DFT results

Calculations on a freestanding Hf<sub>0.5</sub>Zr<sub>0.5</sub>O<sub>2</sub> membrane with (101) faces and 5 cation layers, derived from the tetragonal P42/nmc polymorph (indexed using lattice parameters 3.6, 3.6 and 5.2 Å, alternating planes of hafnium and zirconium, uptake of 1 H<sub>2</sub>O per 45 Å² cell on each face) with one-shot HSE06 on r2SCAN+rVV10 orbitals and geometries (remark: the same calculation in r2SCAN+rVV10 missed its lab check; the bare film is only metastable) yield a mean H<sub>2</sub>O uptake energy per molecule, relative to the adsorbate-free film (negative if downhill) of -1.614 eV.
With one-shot HSE06 on r2SCAN+rVV10 orbitals and geometries, we obtain for a freestanding HfO<sub>2</sub> membrane with (112) faces and 8 cation layers, derived from the tetragonal P42/nmc polymorph (indexed with a = 3.6 Å, b = 3.6 Å, c = 5.2 Å, 1 × (3 O → 2 N) per face per 36 Å² cell) (remark: not checked against measurements; the bare film is only metastable; it may have no barrier to the lower form; only metastable) a substitution energy relative to the bare film per 3 O replaced with 2 N, with NH<sub>3</sub> as reactant and H<sub>2</sub>O as product (negative if favourable) of 3.756 eV and a ΔIP vs. bare film (bulk VBM reference, mean of both surfaces) of 0.06 eV.
Calculations on a freestanding (100)-oriented ZrO<sub>2</sub> thin film 6 cation layers thick, cut from the ferroelectric orthorhombic Pca2_1 phase (top and bottom surfaces each with 4 adsorbed H<sub>2</sub>O per 26 Å² cell, polar direction c) with LDA on r2SCAN+rVV10 geometries (remark: the same calculation in r2SCAN+rVV10 missed its lab check; the bare film is only metastable) yield a mean H<sub>2</sub>O uptake energy per molecule, relative to the adsorbate-free film (negative if downhill) of -1.411 eV.